Calculated properties

According to GGA-PBEsol, a 4-atom Ta cluster on bare Si(100), with buckled dimers (p(2×2)) (lowest form found, unreacted with the surface) (remark: the same calculation in r2SCAN+rVV10 missed its lab check; may include a change of the surface itself; an atom lies within the surface; rests on an intact structure that is metastable against reacting with the surface; the flat form isn't level) has an adatom detachment energy (one atom, final state an isolated adatom) of 1.54 eV.
According to GGA-PBEsol, Zn-Ge co-doped wurtzite AlN with 12.5% Zn and 12.5% Ge on the cation sites (stress-free, Al36Zn6Ge6N48 SQS supercell, one configuration) has a c-axis longitudinal acoustic velocity with piezoelectric stiffening of 9.61 km/s.
According to r²SCAN, an O atom (bonded to 2 Ga and 1 Zn at 1.83 to 1.93 Å) in a-GaZnO (Ga:Zn = 1:1) (quenched structure 1, no defects) (remark: such values missed their lab check; a learned potential made the glass) has a ¹⁷O QCC (C_Q) of 5.17 MHz and an electric-field-gradient (EFG) asymmetry η of 0.71.
At the HSE level, the V_O–Sn_Hf pair in monoclinic HfO2 in P21/c (charge +1, spin 1/2, on the O site with 3 Hf at a mean 2.08 Å, about C1 symmetry, nucleus: O with 3 Hf at 2.06 to 2.09 Å, 3.54 Å from the atom with the most spin) (remark: this charge is never the stable one) shows a principal component of A(¹⁷O) with the smallest absolute value of -5.20 MHz, an intermediate-magnitude principal value of the ¹⁷O hyperfine tensor of -5.23 MHz, a principal component of A(¹⁷O) with the largest absolute value of -11.7 MHz and a core-polarisation term of the isotropic ¹⁷O HFCC of 1.56 MHz.